rhombohedral KNbO3 (R3m) by r2SCAN, of the electrons alone, at long wavelengths => optical birefringence 0.098, refraction index 2.207 [expt.: KNbO3 (amorphous): refractive index = 2.119 (barrier layer amorphised by He ion implantation, waveguide mode profiling); KNbO3 (orthorhombic, Amm2): size of the birefringence = 0.1323 (single crystal, at 1064 nm)]
cubic Al1 Cs1 O2 (Fd-3m, no. 227), temperature: 300 by DFT (r2SCAN) => lattice thermal conductivity along [001] at room temperature obtained by solving the BTE with r2SCAN force constants 4.94 W m⁻¹ K⁻¹
orthorhombic Hf1 Mg1 N3 Zr1 (Imm2, no. 44) by DFT (r2SCAN) => photon-energy span of the optically clear window above the lowest-lying plasmon mode 0.77 eV, spectral bandwidth of optical hyperbolicity 0.76 eV, C* 27, color coordinate L* 56, CIE a* 21, b* component in CIE L*a*b* color space 17
hexagonal Ag1 Zn3 (P63/mmc, no. 194) by DFT (r2SCAN) => mass per unit volume 8.54 g/cm^3, energy above the lowest-energy combination of other phases 8 meV atom⁻¹, atomisation energy per atom 1.85 eV per atom, Fermi-level density of states 0.21 per eV per atom
tetragonal Hf3 N3 Si2 (I4/mmm, no. 139) by DFT-PBEsol => cell volume per atom 12.6 Å3/atom
SiTe (R3m) by r2SCAN+rVV10 => bulk modulus B_0 43 GPa
orthorhombic Al1 Ir1 Os1 Si3 (Aea2, no. 41) by DFT (r2SCAN) => net magnetic moment μ 0.00 μB per atom
CdAs2 (I4122), temperature: 900, bands: hse06, doping: 19 by Boltzmann transport in two models of scattering (r2SCAN's bands fitted to HSE06's, with spin-orbit coupling) => two-signed thermoelectric power at T = 900 K -227 μV K⁻¹
orthorhombic O5 Ta1 V1 (Pnma, no. 62) by r2SCAN+U+rVV10 => mass per unit volume 5.40 g/cm^3, energy above the lowest-energy combination of other phases 12 meV atom⁻¹
Tl3MoNF5 (P1) by r2SCAN+U (remark: the magnetic order is undecided) => net magnetic moment μ 0.10 μB per atom
tetragonal Al4 C4 Th1 (I4/m, no. 87), temperature: 300 by Boltzmann equation in PET-MAD, on a structure that the potential relaxed and DFT didn't => mean lattice thermal conductivity κ_L at room temperature (BTE, machine learning potential) 14.93 W m⁻¹ K⁻¹, κ_ph at room temperature along the most thermally conductive direction, from the BTE using a machine learning potential (MLP) 23.98 W m⁻¹ K⁻¹, smallest principal value of the MLIP-based BTE lattice thermal conductivity tensor at room temperature 10.40 W m⁻¹ K⁻¹, ratio of largest to smallest principal lattice thermal conductivity at room temperature from the phonon Boltzmann equation with a machine-learnt potential 2.30, orientation-averaged phonon thermal conductivity at room temperature excluding phonon-isotope scattering (BTE with MLIP force constants) 14.95 W m⁻¹ K⁻¹, average phonon linewidth-to-frequency ratio at room temperature from the Boltzmann transport equation with a machine-learned interatomic potential 0.87 %
tetragonal H1 La1 Si1 Zn1 (P4/nmm, no. 129) by hybrid DFT (HSE06) => calculated E_gap 0.00 eV
triclinic O13 Ti5 W1 (P-1, no. 2) by hybrid DFT (HSE06) => electronic part of the relative permittivity (ε_el) 5.66, lowest optical phonon frequency ω_opt(Γ) 56 cm⁻¹, top of the phonon spectrum at Γ with the LO–TO correction applied 1008 cm⁻¹
SnGe4Se5 (R3m) by r2SCAN+rVV10 => calculated E_gap 0.35 eV
MgSnN2 (Pmc21) by Boltzmann equation in r2SCAN+rVV10 => off-diagonal fraction κ_OD/κ_L at room temperature (BTE, r2SCAN) 0.10 %, κ_ph anisotropy ratio (max/min, 300 K, r2SCAN-BTE) 1.77, lattice thermal conductivity along the least conductive direction at room temperature (BTE, r2SCAN) 49.43 W m⁻¹ K⁻¹, ⟨Γ/ω⟩ (phonon BTE, r2SCAN, 300 K) 0.33 %, direction-averaged lattice thermal conductivity κ_L at room temperature from dispersion-corrected r2SCAN 64.2 W m⁻¹ K⁻¹
monoclinic ordered Hg0.25Zn0.75Sb2 (P21, no. 4) by DFT (r2SCAN) => bulk modulus B_0 43 GPa
NaIn4P3TeS (Imm2), temperature: 300 by Boltzmann equation in PET-MAD, on a structure that the potential relaxed and DFT didn't => mean lattice thermal conductivity κ_L at room temperature (BTE, machine learning potential) 6.90 W m⁻¹ K⁻¹, κ_ph at room temperature along the most thermally conductive direction, from the BTE using a machine learning potential (MLP) 10.00 W m⁻¹ K⁻¹, smallest principal value of the MLIP-based BTE lattice thermal conductivity tensor at room temperature 1.59 W m⁻¹ K⁻¹, ratio of largest to smallest principal lattice thermal conductivity at room temperature from the phonon Boltzmann equation with a machine-learnt potential 6.29, orientation-averaged phonon thermal conductivity at room temperature excluding phonon-isotope scattering (BTE with MLIP force constants) 6.98 W m⁻¹ K⁻¹, average phonon linewidth-to-frequency ratio at room temperature from the Boltzmann transport equation with a machine-learned interatomic potential 0.86 %
hexagonal Nb3 S4 (P63/m, no. 176) by DFT (r2SCAN) => net magnetic moment μ 0.00 μB per atom
ZnGeF6 (Fm-3m) by DFT (r2SCAN) => formation energy per atom -2.62 eV per atom
rhombohedral Cs8 Ga27 Sb19 (R3, no. 146), (11-23) facet by r2SCAN+rVV10 (remark: may be polar) => specific surface energy 0.65 J/m^2
tetragonal B1 C14 N1 Si16 (P-42m, no. 111), (001) facet by DFT (r2SCAN) => specific surface energy 2.46 J/m^2
tetragonal Bi2 Nb4 Si1 (I4/mcm, no. 140) by r2SCAN+rVV10 => net magnetic moment μ 0.00 μB per atom
hexagonal Al1 Hf1 Sc1 (P63/mmc, no. 194) by DFT (r2SCAN) => rms Fermi velocity 2.99 10⁵ m/s, unscreened plasma frequency along a 2.70 eV, plasma energy along the b direction 2.70 eV, ħω_p,c 3.87 eV
spinel MgNi2O4 by DFT (r2SCAN) => cell volume per atom 9.9 Å3/atom